DFT results

Formula; Space group; Case; Theory; Longitudinal modulus along the plane normal [GPa]
ZrSi2 (zirconium disilicide); Cmcm; cleavage along the (101) plane, C49 structure, axes c < a < b, cut through an atomic plane whose atoms are split between the two faces, Si outermost on one face and Zr and Si on the other; r2SCAN; 304